Simulation summary

PBEsol run on Si(100)-(2×1), with one H on each dimer atom, band of the antisymmetric C-H stretch of CH3 bonded to O (4 modes per cell) at the reacting site after the step Si-H* + SiPh(OMe)3 → Si-SiPh(OMe)2* + MeOH, 1.2 nm² cell (remark: not checked against measurements; the product may have lower forms; rough, from few k-points) finished: in-plane infrared intensity I_x + I_y per cell = 160 km/mol
PBE0-D3(BJ)/SMD//B3LYP-D4 run on Ta-O bond breaking by acid hydrolysis (H3O⁺, aqueous) in the TaO(OH)2-OTaO(OH)2 cluster model of Ta2O5, 2 further explicit waters, etchant at 1 mol/L, hydrolysis (remark: this method missed its lab check; the change with temperature is unreliable; rough, as its top isn't a saddle; the metal has fewer neighbors than in many solids, so may react far more easily than its film; the metal may hold too few waters; ωB97M-V's barriers on metals are below measured ones; forms with a further bridge, which can be much lower, were left out) finished: log10(k_Eyring/s⁻¹) per bond at 80 °C with 1 mol/L etchant = 5.7, log10(k_Eyring/s⁻¹) per bond at 160 °C with 1 mol/L etchant = 7.0